Calculations on neutral antisite P on the B sublattice (PB) (next to 3 N and 1 P) in rhombohedral B2NP in R3m (28-atom host supercell) with PBE yield an average displacement of first-nearest-neighbor atoms away from the defect site of 0.275 Å and a maximum host-atom displacement of 0.387 Å.
With r2SCAN+SOC, we obtain for a S-on-O substitution (SO) in tetragonal Y2BiO2 in I4/mmm (with 10% sulfur) a near-Fermi-level density of states (DOS, window half-width ≈ 0.4 eV) of 0.145 states/eV per atom.